At the DFT-HSE06 level, Ni_Mg in magnesium monoxide (charge 0, spin 1, about Oh symmetry) shows a total net spin on magnesium atoms of 0.01 electrons, a total net spin on nickel atoms of 1.72 electrons and a total net spin on oxygen atoms of 0.27 electrons.